First-principles data

Ta2S (P4/nmm), sheet, 1 layer
functional: HSE06+D3(BJ)
DOS near EF (about ±0.2 eV): 0.585 states/eV per atom

VZrHfTeSe5 (P1, No. 1)
functional: rVV10
magnetic moment per atom: 0.14 Bohr magnetons per atom

strontium tellurate (I4_1/a, No. 88), neutral hydrogen in an interstitial position (H_i), supercell size: 24 atoms
functional: DFT (PBEsol)
remark: doubtful: it relaxed to a cell whose proportions differ from the given one's by over 8%
total magnetization of the cell: 0.928 μ_B
maximum spin magnetic moment on a single atom: 0.161 μ_B

Mn2YPN (100) (Cmcm, No. 63), 7.1 Å thick layer
functional: HSE12s
computed energy band gap: 0.00 eV

SnInLaCa3Ge4 (Pm, No. 6)
functional: DFT (PBEsol)
DOS near EF (about ±0.4 eV): 0.384 states/eV per atom
ΔH_mix relative to La4InSnGe4 (P4/m) and Ca4InSnGe4 (P4/m): -6.456 meV/atom

Zn3HfMg2, slab cut parallel to the (101) plane, roughly 12 Å in thickness, corresponding to a {310} face of the cubic parent
functional: optB88-vdW
DOS near EF (about ±0.2 eV): 0.508 states/eV per atom

Pd2ZrLaSb2, slab cut parallel to the (11-20) plane, roughly 9 angstroms thick, using the ordered phase's crystallographic axes, outermost lanthanum atoms replaced by cerium
functional: DFT (r2SCAN)
remark: doubtful: the cells may be in different spin or electronic states, so their differences needn't come from the stated change
work function: 3.78 eV

InNiBi (F-43m), (110) surface, 6.7 Å film
functional: DFT (r2SCAN)
mean nearest-neighbour distance: 2.679 Å
film thickness t from the outermost nuclear positions: 4.830 Å
separation of the closest pair of atoms: 2.567 Å